First-principles data

## beta-silicon nitride in P6₃/m, no. 176, Ag on the Si site, charge -2, spin 1/2, about Cs symmetry, nucleus: Si with 4 N at 1.66 to 1.75 Å, 3.13 Å from the atom with the most spin
HSE06 hybrid DFT results
net spin on the atom (in its Voronoi cell): 0.003 electrons
net s spin on the atom (in its PAW sphere): -0.001 electrons
net p spin on the atom (in its PAW sphere): -0.001 electrons
net d spin on the atom (in its PAW sphere): 0.004 electrons